DFT results

According to GGA-PBEsol, thortveitite (scandium pyrosilicate) (C2/m) has a minimum optical phonon frequency ω$_{min}$ at the Γ point (imaginary modes negative) of 136.4 cm^-1.
According to r²SCAN+D3(BJ), bcc sulfur(VI) fluoride (Im$\bar{3}$m) (at a pressure of 2 GPa) has a minimum optical phonon frequency ω$_{min}$ at the Γ point (imaginary modes negative) of -58.59 cm^-1.
At the GGA-PBEsol level, tilasite (CaMgAsO$_{4}$F) (at a pressure of 4 GPa) shows a minimum optical phonon frequency ω$_{min}$ at the Γ point (imaginary modes negative) of 45.55 cm^-1, an average high-frequency dielectric constant of 3.057 and a static refractive index n(0) averaged over directions of 1.748. Measurements on CaMgAsO4F (tilasite, C2/c) at ambient pressure find a refractive index of 1.66 (single crystal, at 589 nm, single listed index).
According to PET-OMat-S (machine-learned potential), CdVO$_{3}$ (Cmcm) has a minimum optical phonon frequency ω$_{min}$ at the Γ point (imaginary modes negative) of 71.95 cm^-1.
According to HSE06 hybrid DFT, GdVO$_{4}$ (gadolinium orthovanadate) (P4/nbm) (uniaxial strain ∥ [110]: -1%) has a minimum optical phonon frequency ω$_{min}$ at the Γ point (imaginary modes negative) of 103.7 cm^-1.
At the PET-MAD-S 1.6 (machine-learned potential) level, Zr$_{3}$Ti$_{6}$CN$_{2}$ (C2/m) (+2.4% biaxial strain parallel to (001), zero out-of-plane strain) shows a minimum optical phonon frequency ω$_{min}$ at the Γ point (imaginary modes negative) of 124.5 cm^-1.
According to r2SCAN meta-GGA, ZnO (zinc monoxide) (-0.75% equibiaxial strain in (10$\bar{1}$0)) has a minimum optical phonon frequency ω$_{min}$ at the Γ point (imaginary modes negative) of 90.72 cm^-1, an average lattice thermal conductivity at 300 K of 49.02 W/mK, a lattice thermal conductivity perpendicular to the c axis at 300 K of 46.88 W/mK, a lattice thermal conductivity in the c direction at 300 K of 53.30 W/mK and a Tr(κ$_{L}$)/3 at 300 K with zero isotopic mass variance of 54.52 W/mK. In experiments on unstrained ZnO (P63mc), the thermal conductivity is 54 W/(m K) (single crystal, along c, 300 K). In experiments on unstrained ZnO (wurtzite, P63mc), the thermal conductivity is 0.54 W/(cm K) (300 K) and the thermal conductivity is 60 W/(m K) (in the basal plane).
According to N12, A15 Ti$_{3}$Pd has a minimum optical phonon frequency ω$_{min}$ at the Γ point (imaginary modes negative) of 127.2 cm^-1.
At the r2SCAN meta-GGA level, rock salt lead monoselenide (-1.2% equibiaxial strain in (110)) shows a minimum optical phonon frequency ω$_{min}$ at the Γ point (imaginary modes negative) of 25.55 cm^-1.
At the HISS level, Cu$_{2}$In (Cmcm) (at a pressure of 2 GPa) shows a minimum optical phonon frequency ω$_{min}$ at the Γ point (imaginary modes negative) of 48.53 cm^-1.
At the GGA-PBEsol level, Na$_{7}$NbO$_{6}$ (R3) shows a minimum optical phonon frequency ω$_{min}$ at the Γ point (imaginary modes negative) of 70.53 cm^-1, an average high-frequency dielectric constant of 3.454, a static refractive index n(0) averaged over directions of 1.858 and a refractive index difference n$_{e}$ − n$_{o}$ of -0.025.
At the r2SCAN meta-GGA level, Na3ReO4 (I-42m) shows a minimum optical phonon frequency ω$_{min}$ at the Γ point (imaginary modes negative) of 110.9 cm^-1, an average high-frequency dielectric constant of 3.157 and a static refractive index n(0) averaged over directions of 1.777.